Calculated properties

At the PBEsol level, the In2Ga2AlN5(100) surface (C2) (14.8 Å thick) shows an ionization energy of 5.33 eV. At the r2SCAN level, In3PAs2 (Pm) shows a lattice constant a of 7.396 Å, a lattice constant b of 4.272 Å, a lattice constant c of 10.46 Å, a density of 5.280 g/cm³, a mean distance to the nearest neighbour of 2.596 Å and a β of the conventional cell of 90.02 °. According to SevenNet-0 (machine-learned potential), Ni_{Ta} (site 2 of 2) in 4Hb-TaSe2 (P6_3/mmc) (on 1 of 12 sublattice sites) (remark: doubtful: it includes the strain energy of another functional's geometry) has a substitution energy of 1.76 eV. According to PET-OMAD-S (machine-learned potential), La_{Y} (site 3 of 3) in Y5ScN6 (C2/m) (on 1 of 15 sublattice sites) has a substitution energy of 2.31 eV. According to PBEsol, HfZrIrCo (F-43m) (remark: not the ground state) has a volume of 16.5 Å³/atom. According to HISS, Hf3TiNi2Si4 (Amm2) has a density of states within about 0.4 eV of the Fermi level of 0.273 states/eV per atom and an energy of mixing from Ti2NiSi2 and Hf2NiSi2 in the P4/mbm structure of 3.805 meV/atom. At the r2SCAN level, the (11-20) surface of NaInSe2 (R-3m) (7.9 Å film) shows a mean distance to the nearest neighbour of 2.691 Å, a distance between the film's outermost nuclei of 6.903 Å and a shortest distance between two atoms of 2.602 Å. At the HSE06 level, a neutral S vacancy (site 1 of 6) in MgCd2S3 (Cm) (36-atom cell, from the pure elements) (remark: doubtful: it includes the strain energy of another functional's geometry) shows a formation energy of 3.89 eV.